First-principles data

1. Co2Ir (P-6m2): PET-OMat-S (machine-learned potential) (remark: not the ground state) minimum optical phonon frequency ω_min at the Γ point (imaginary modes negative) 61.03 cm^-1